## Zr2W3TiC6 (zirconium tungsten titanium carbide) (#99), ε_biax = +2% in the (100) plane
vdW-DF results
DOS within ~0.4 eV of EF: 0.390 states/eV per atom

## Ga3Al3N5P (Pmm2), -1% uniaxial strain along [010]
GGA-PBEsol results
DOS within ~0.4 eV of EF: 0.057 states/eV per atom
strain energy per atom: 0.766 meV per atom
uniaxial tensile stress (negative in compression): -2.082 GPa

## HfV6P4 (hafnium vanadium phosphide) (#187)
vdW-DF3-opt1 results
DOS within ~0.4 eV of EF: 0.861 states/eV per atom

## TaNb2Mo3 (I4/mmm)
GGA-PBEsol results
DOS within ~0.4 eV of EF: 0.689 states/eV per atom

## ZrNbCu2Sn4 (Cm), at 4 GPa
HSE06 results
DOS within ~0.4 eV of EF: 0.241 states/eV per atom

## NbPt4Se8Te2 (#156)
LDA results
DOS within ~0.4 eV of EF: 0.402 states/eV per atom

## C4N5Te3 (#2), at p = 4.5 GPa
HSE06+D3(BJ) results
DOS within ~0.4 eV of EF: 0.144 states/eV per atom

## Ga4AlBN4Sb2 (#8)
HSEsol results
DOS within ~0.4 eV of EF: 0.112 states/eV per atom

## Hf4SnS8Te2 (P3m1)
rVV10 results
DOS within ~0.4 eV of EF: 0.299 states/eV per atom

## Ti3VC2P2 (#164), +1.2% [0001] uniaxial strain
GGA-PBEsol results
DOS within ~0.4 eV of EF: 0.438 states/eV per atom
strain energy per atom: 1.431 meV per atom
uniaxial tensile stress (negative in compression): 3.222 GPa

## InCuSe (indium copper selenide) (#166)
LDA (VWN) results
remark: doubtful: the k-mesh, or the interpolation on it, may be too coarse
DOS within ~0.4 eV of EF: 0.399 states/eV per atom

## Mg5Zn intermetallic (#51)
LDA results
DOS within ~0.4 eV of EF: 0.371 states/eV per atom

## NbP6O12 (#148)
r²SCAN results
DOS within ~0.4 eV of EF: 0.290 states/eV per atom

## Zr5TaRu8Ga2 (P2/m)
r²SCAN results
DOS within ~0.4 eV of EF: 0.279 states/eV per atom

## CuNiO2 (Pmmm)
vdW-DF-C09 results
DOS within ~0.4 eV of EF: 0.561 states/eV per atom

## HfNbCS (#164)
GGA-PBEsol results
DOS within ~0.4 eV of EF: 0.335 states/eV per atom
energy per atom referenced to the P-6m2 atomic arrangement: 3.768 meV per atom

## TiSn3TeS7 (#6), using the ZrSn3TeS7 cell parameters
r2SCAN+D3(BJ) results
DOS within ~0.4 eV of EF: 0.149 states/eV per atom

## In3AsS3 (P21/m)
r²SCAN results
DOS within ~0.4 eV of EF: 0.120 states/eV per atom
GH: 28.19 GPa
VRH Young's modulus: 72.29 GPa
Poisson's ratio νH in the Hill approximation: 0.282
longitudinal wave velocity of the polycrystalline aggregate: 4.200 km/s
polycrystalline shear wave velocity: 2.314 km/s

## ZrTi6Sn4 intermetallic (#166), ε_biax = -2% in the (0001) plane
r²SCAN results
DOS within ~0.4 eV of EF: 0.949 states/eV per atom
strain energy per atom: 13.10 meV per atom
mean in-plane normal stress in the tension-positive convention: -5.502 GPa

## In4Al2N3As3 (#156)
r²SCAN results
DOS within ~0.4 eV of EF: 0.100 states/eV per atom

## WCrSi4C6 (#156)
r²SCAN results
DOS within ~0.4 eV of EF: 0.194 states/eV per atom
spin polarization around the Fermi energy: 15.22 %
largest local magnetic moment (spin contribution): 2.240 Bohr magnetons

## W6Si3C2N (#3)
LDA results
DOS within ~0.4 eV of EF: 0.482 states/eV per atom

## Nb3W6Ta2Mo (Immm), at 4.5 GPa
HSE06 results
DOS within ~0.4 eV of EF: 0.489 states/eV per atom

## Ba2Mg4CoPt intermetallic (#6)
HSEsol results
DOS within ~0.4 eV of EF: 0.473 states/eV per atom
spin polarization around the Fermi energy: -0.71 %
largest local magnetic moment (spin contribution): 1.925 Bohr magnetons

## ordered TiTa0.5Nb0.5Co6 (#123), -0.8% [100] uniaxial strain
r²SCAN results
DOS within ~0.4 eV of EF: 1.002 states/eV per atom
strain energy per atom: 0.575 meV per atom
uniaxial tensile stress (negative in compression): -1.933 GPa

## Hf3PtS4Te4 (P2/m)
MVS results
DOS within ~0.4 eV of EF: 0.230 states/eV per atom

## B2NAs (#156)
optB88-vdW results
DOS within ~0.4 eV of EF: 0.204 states/eV per atom

## ZrMn2Pd9 (P4/mmm), +2.4% uniaxial strain along [100]
r²SCAN results
DOS within ~0.4 eV of EF: 0.628 states/eV per atom
spin polarization around the Fermi energy: -8.75 %
largest local magnetic moment (spin contribution): 4.201 Bohr magnetons

## ordered Nb0.5Ta0.5C (#156)
r²SCAN results
DOS within ~0.4 eV of EF: 0.389 states/eV per atom

## Cr5B3 (chromium boride) (#140), ε_biax = +1.5% in the (001) plane
LDA results
DOS within ~0.4 eV of EF: 0.837 states/eV per atom

## U2Ni3Al intermetallic (#194), +2.4% [11-20] uniaxial strain
PBEsol+SOC results
remark: doubtful
DOS within ~0.4 eV of EF: 1.875 states/eV per atom
largest local magnetic moment (spin contribution): 0.678 Bohr magnetons
maximum magnitude of the site-projected orbital moment: 0.512 Bohr magnetons

## BaOsFeO6 (barium osmium iron oxide) (#149)
GGA-PBEsol results
remark: doubtful: the average over energy may be far from the value at the Fermi level itself, and can even change the other way
DOS within ~0.4 eV of EF: 0.498 states/eV per atom
spin polarization around the Fermi energy: -35.11 %